Computed values

| compound | case | theory | remark | C_Q (e²qQ/h) of ⁷¹Ga [MHz] |
|---|---|---|---|---|
| amorphous In-Ga oxide (In:Ga = 1:5) | Ga atom (bonded to 4 O; to 5 O without the defect; 2.18 Å from the defect) at an O vacancy with two H 4.2 and 7.2 Å away (charge +2; as one H on metal and a hydroxyl; the missing O was bonded to 3 Ga; the metals nearest to the vacant site are Ga at 1.9 Å, Ga at 2.2 Å, Ga at 2.3 Å, Ga at 3.0 Å and Ga at 3.0 Å) | HSE06 on r2SCAN geometries | such values missed their lab check; a learned potential made the glass | -14.2 |
| a-Ga-Zn-O (cation ratio Ga:Zn = 5:1) | Ga atom (bonded to 5 O; to 4 O without the defect; 3.80 Å from the defect) at an O vacancy with one H 2.0 Å away (charge -1; as H on metal; the missing O was bonded to 3 Ga; the metals nearest to the vacant site are Ga at 1.2 Å, Ga at 1.5 Å, Ga at 2.9 Å, Ga at 3.3 Å and Ga at 3.5 Å) | HSE06 on r2SCAN geometries | such values missed their lab check; a learned potential made the glass; metals trap two of the electrons; includes a lasting rearrangement of the glass | 18.4 |
| amorphous In-Ga oxide (In:Ga = 1:2) | Ga atom (bonded to 4 O at 1.83 to 1.89 Å), defect-free, quenched sample 5 | LAK on r2SCAN geometries | such values missed their lab check; a learned potential made the glass; the sign means little, as η is near 1 | -18.0 |
| a-Ga-Zn-O (cation ratio Ga:Zn = 2:1) | Ga atom (bonded to 4 O; 3.70 Å from the defect) at an O vacancy (charge 0; the missing O was bonded to 2 Ga and 1 Zn; nearest metals Ga at 1.4 Å, Zn at 1.7 Å, Ga at 1.8 Å, Zn at 3.3 Å and Ga at 3.5 Å) | LAK on r2SCAN geometries | such values missed their lab check; a learned potential made the glass | 7.7 |